Calculated properties

Al3W (#12) by r2SCAN -> resistivity times mean free path along worst axis 382 ×10⁻¹⁶ Ω m²
GaFeRh2 (#123) by r2SCAN -> resistivity times mean free path along worst axis 31.4 ×10⁻¹⁶ Ω m²
AlAgZr (#62) by r2SCAN -> resistivity times mean free path along worst axis 44.1 ×10⁻¹⁶ Ω m²
Ag3PdCa4 (#123) by r2SCAN -> resistivity times mean free path along worst axis 13.9 ×10⁻¹⁶ Ω m²
Ga3Ni5La2 (#72) by r2SCAN -> resistivity times mean free path along worst axis 23.4 ×10⁻¹⁶ Ω m²
BaAgSnTe3 (P21/m) by r2SCAN+rVV10 -> resistivity times mean free path along worst axis 107 ×10⁻¹⁶ Ω m²
GdPdPtIn (P63mc) by r2SCAN -> resistivity times mean free path along worst axis 17.1 ×10⁻¹⁶ Ω m², spin polarisation of current -1 %
Sc5IrAg4 (P4/mmm) by r2SCAN -> resistivity times mean free path along worst axis 13.6 ×10⁻¹⁶ Ω m²
NbYSi (#139) by r2SCAN -> resistivity times mean free path along worst axis 37.7 ×10⁻¹⁶ Ω m²
ordered RhIn0.75Al0.25 (#123) by r2SCAN -> resistivity times mean free path along worst axis 20.1 ×10⁻¹⁶ Ω m²
PtSrN (#123) by r2SCAN -> resistivity times mean free path along worst axis 109 ×10⁻¹⁶ Ω m²
Ba3YPt2O9 (P-3m1) by r2SCAN -> resistivity times mean free path along worst axis 51.9 ×10⁻¹⁶ Ω m², spin polarisation of current -99 %
La5Sb4S (Immm) by r2SCAN+rVV10 -> resistivity times mean free path along worst axis 50.5 ×10⁻¹⁶ Ω m²
Hg6BaK (#187) by r2SCAN -> resistivity times mean free path along worst axis 23.0 ×10⁻¹⁶ Ω m²
ordered Hf0.5Zr1.5Co (#42) by r2SCAN -> resistivity times mean free path along worst axis 21.5 ×10⁻¹⁶ Ω m²
Zr5Al (P-62m) by r2SCAN -> resistivity times mean free path along worst axis 23.7 ×10⁻¹⁶ Ω m²
Ni15GeSi4 (P4/mmm) by r2SCAN -> resistivity times mean free path along worst axis 38.0 ×10⁻¹⁶ Ω m², spin polarisation of current 0.0 %
Ni3Pt (P63/mmc) by r2SCAN -> resistivity times mean free path along worst axis 8.72 ×10⁻¹⁶ Ω m², spin polarisation of current 52 %
Rh2Nb (#62) by r2SCAN -> resistivity times mean free path along worst axis 27.1 ×10⁻¹⁶ Ω m²
Au2Pt5Hf (#139) by r2SCAN -> resistivity times mean free path along worst axis 28.7 ×10⁻¹⁶ Ω m²
La6Sb3As2P (#12) by r2SCAN+rVV10 -> resistivity times mean free path along worst axis 251 ×10⁻¹⁶ Ω m²
Al3IrCa2 (#194) by r2SCAN -> resistivity times mean free path along worst axis 22.5 ×10⁻¹⁶ Ω m²
Al2CuIr2Ti2Mg (#115) by r2SCAN -> resistivity times mean free path along worst axis 24.6 ×10⁻¹⁶ Ω m²
Pt2Rh (#71) by r2SCAN -> resistivity times mean free path along worst axis 6.17 ×10⁻¹⁶ Ω m², spin polarisation of current 6 %
Ga4AuIrSc2 (#38) by r2SCAN -> resistivity times mean free path along worst axis 27.9 ×10⁻¹⁶ Ω m²
GaCo3Y2 (#194) by r2SCAN -> resistivity times mean free path along worst axis 49.4 ×10⁻¹⁶ Ω m², spin polarisation of current 20 %
IrCoYGe2 (#119) by r2SCAN -> resistivity times mean free path along worst axis 23.0 ×10⁻¹⁶ Ω m²
PtScSi2 (#63) by r2SCAN -> resistivity times mean free path along worst axis 33.8 ×10⁻¹⁶ Ω m²
AgLa4 (#87) by r2SCAN -> resistivity times mean free path along worst axis 20.8 ×10⁻¹⁶ Ω m²
Ga2Ir2TaTiLi2 (#115) by r2SCAN -> resistivity times mean free path along worst axis 13.9 ×10⁻¹⁶ Ω m²
Zn4Cu4Sr (#87) by r2SCAN -> resistivity times mean free path along worst axis 15.0 ×10⁻¹⁶ Ω m²
Zr2FeZn3 (R-3m) by r2SCAN -> resistivity times mean free path along worst axis 18.0 ×10⁻¹⁶ Ω m², spin polarisation of current 37 %